## AgInAs₂O₇ [C2/c]
HSE06 results
theoretical electronic band gap: 2.8 eV